Within LDA on r2SCAN+rVV10 geometries, a shorted capacitor of polar (Pca21) Hf0.5Zr0.5O2 (001) between HfN(001) electrodes (8 cation planes thick, ordered alloy, rock-salt HfN strained to fit the film, abrupt single-domain model, polarization counted from cubic fluorite) (remark: the same calculation in HSE06 missed its lab check; the film became distorted at an interface) is found to have an electron SBH at the interface on the tail side of the polarization vector of 1.78 eV, a Schottky barrier for electrons Φ_Bn (P toward the contact) of 0.84 eV, a hole barrier Φ_h at the interface with negative bound polarization charge of 2.20 eV and a hole barrier Φ_h at the interface with positive bound polarization charge of 3.14 eV.
Within PBE0-D3(BJ)/SMD//B3LYP-D4, the aqueous oxidation of the Si-Si bond of SiH2-SiH2 in the ring SiH2(SiH2)5 (a cluster model of amorphous silicon) by peracetic acid (3 further explicit waters, etchant at 1 mol/L, one-step oxidation) (remark: this method missed its lab check; the change with temperature is unreliable) is found to have a log₁₀(k_TST/s⁻¹) per bond (80 °C, [etchant] = 1 M) of -4.1.
bond-breaking attack by aqueous H2O2, whose O–O bond stays intact, on the Al–O bond of the Al-silicate model cluster Al(OH)2(H2O)–OSi(OH)3 (3 further explicit waters, etchant at 1 mol/L, a path on which the metal first binds the new group) was studied in ωB97M-V/SMD//B3LYP-D4 (remark: this method missed its lab check; the change with temperature is unreliable; the metal has fewer neighbors than in many solids, so may react far more easily than its film; the metal may hold too few waters; ωB97M-V's barriers on metals are below measured ones; forms with a further bridge, which can be much lower, were left out), where its Gibbs free energy of activation ΔG‡ at 80 °C for the greatest climb from the reactants or any previously reached minimum equals 52.0 kJ mol⁻¹ and its log₁₀(k_TST/s⁻¹) per bond (80 °C, [etchant] = 1 M) equals 5.2.
A Zn atom (bonded to 4 O at 1.95 to 2.04 Å) in gallium zinc oxide (amorphous, 1 Ga per 2 Zn) (defect-free, quenched sample 7) was studied in r2SCAN with semicore states (remark: such values missed their lab check; a learned potential made the glass), where its zinc-67 quadrupolar coupling C_Q equals 21.9 MHz.
Within HSE06, a B-on-Te substitution (B_Te) in rhombohedral Bi2Te3 [R-3m] (on the 6c site with 3 Bi + 2 Te neighbours at a mean 3.36 Å) (remark: spin-orbit coupling matters here, and is left out; an unsure finite-size correction; this method missed its lab check) is found to have a trap level E_t − E_v (5+/−) of 0.41 eV and a trap depth E_c − E_t (5+/−) of 0.46 eV.
the gas-phase ion-pair formation e⁻ + WCl5(SMe) → WCl5⁻ + SMe⁺ (rearranged) + e⁻ was studied in r2SCAN-D4//ωB97X-D3(BJ) (remark: not checked against measurements), where its thermodynamic threshold energy at 0 K equals 6.49 eV.
gaseous Y(vinyl)3 (name: trivinylyttrium) was studied in ωB97M-V//ωB97X-D3(BJ), where its positive-ion energy change on relaxing from the neutral's geometry (ion undergoes rearrangement) equals -3.83 eV.
polar orthorhombic (Pca21) ZrO2 with Er on 6.25% of the cation sites and compensating vacancies on 1.56% of the O sites ((001) film at -2% biaxial strain, one quasi-random Zr30Er2O63 cell, uniform polarization reversal through the tetragonal structure) was studied in LDA (remark: the same calculation in r2SCAN+rVV10 missed its lab check; real films switch at far lower fields), where its intrinsic coercive field for forward switching, from the steepest slope of the energy path equals 10.0 MV/cm and its intrinsic coercive field from the maximum slope of the switching path, backward equals 9.7 MV/cm.